Simulation summary

## freestanding ZrO2 membrane with (100) faces and 6 cation layers, derived from the antipolar orthorhombic Pbca polymorph, planes indexed in a 10.1 Å × 5.3 Å × 5.1 Å cell, no surface passivation, after in-plane cell relaxation, using pre-relaxation areas
r²SCAN+rVV10 results
remark: not checked against measurements; the k-mesh can miss a band edge
E_vac − E_VBM averaged over both surfaces: 7.45 eV
electron affinity E_vac − EC (avg. of both sides): 3.39 eV
calculated electronic band gap (counting any surface states): 4.1 eV